When the decomposition of SiH4* to SiH3* + H* over silicon-terminated tetragonal MoSi2(112) with preadsorbed oxygen (7.3 atoms/nm²) (A = 1.24 nm²) is calculated with r2SCAN+rVV10//rev-vdW-DF2 (remark: the same calculation in rev-vdW-DF2 missed its lab check on clean surfaces' barriers; the layer has a lower arrangement that the search missed; the surface itself rearranges; counts from the reactant's rearranged layer; may include a further rebuilding of the surface), the energy of the transition state relative to the gas-phase reactant is 0.49 eV.

When a free-standing (0001) film of 4 cation layers cut from layered hexagonal (P63/mmc) AlN (bare slab, Miller indices for a 3.3 × 3.3 × 4.1 Å cell) is calculated with one-shot HSE06 on r2SCAN+rVV10 orbitals and geometries (remark: this method missed its lab check; the k-mesh can miss a band edge), the ionisation energy (from the bulk band edge, mean of both faces) is 5.57 eV.